First-principles data

Formula & Symmetry & Theory & Result \\
\hline
RuZnLaSr$_3$O$_8$ & Amm2, orthorhombic & r2SCAN & formation energy from the elements -2.6 eV per atom \\
AlTlO$_3$ & Pnma, orthorhombic & r2SCAN+rVV10 & net magnetization 0.0 μ_B/atom \\